Simulation summary

r2SCAN+rVV10 predicts that an inhibitor layer of butyltrihydroxysilane (bound by Si(nBu)(OH)3 → SiC4H11O3* + ½ H2) on bare TiN(100) slab (A = 1.78 nm², θ = 0.6 molecules nm⁻²) (remark: its electronic state is in doubt) has a θ$_{vdW}$ of 0.24, a largest opening diameter of 9.3 Å and a mean height of the topmost atoms of the molecules above the surface of 4.4 Å.
r2SCAN+rVV10 predicts that an inhibitor layer of HCOOH (bound by HCOOH → CHO2* + ½ H2) on bare W(110) (1.48 nm² cell, 0.7 molecules per nm²) has a θ$_{vdW}$ of 0.10, a largest opening diameter of 10.7 Å and a mean height of the topmost atoms of the molecules above the surface of 3.9 Å.
r2SCAN+rVV10 predicts that an inhibitor layer of p-toluidine (bound by toluidine → C7H8N* + ½ H2) on pristine Ru(0001) (A = 1.57 nm², θ = 0.6 molecules nm⁻²) has a θ$_{vdW}$ of 0.28, a largest opening diameter of 7.6 Å and a mean height of the topmost atoms of the molecules above the surface of 4.0 Å.
r2SCAN+rVV10 predicts that an inhibitor layer of 2,2,6,6-tetramethyl-3,5-heptanedione (enol) (bound by Hthd + NH2* → C11H19O2* + NH3) on amorphous Si$_3$N$_4$ with surface densities of 4.3 NH$_2$ and 4.3 NH per nm² (A = 1.16 nm², θ = 0.9 molecules nm⁻²) (remark: one patch of a glass that a learned potential made; the slab has a lower form; this layer may not form) has a θ$_{vdW}$ of 0.47, a largest opening diameter of 5.2 Å and a mean height of the topmost atoms of the molecules above the surface of 4.8 Å.
r2SCAN+rVV10 gives a full inhibitor layer of aniline (bound by aniline → C6H6N* + H*, opening a bond of the surface) on methylated a-SiO$_2$ (SiOCH model) with 2.8 Si-CH$_3$ and 1.4 OH per nm² (A = 1.45 nm², θ = 4.1 molecules nm⁻²) (remark: one patch of a glass that a learned potential made; sensitive to the site; the slab may have a lower form; this layer may not form) a θ$_{vdW}$ of 0.88, a largest opening diameter of 2.2 Å and a mean height of the topmost atoms of the molecules above the surface of 5.3 Å.
r2SCAN+rVV10 predicts that an inhibitor layer of aniline (bound by aniline → C6H6N* + H*) on bare amorphous Al2O3 (1.11 nm² cell, 0.9 molecules per nm²) (remark: one patch of a glass that a learned potential made) has a θ$_{vdW}$ of 0.25, a largest opening diameter of 8.0 Å and a mean height of the topmost atoms of the molecules above the surface of 5.8 Å.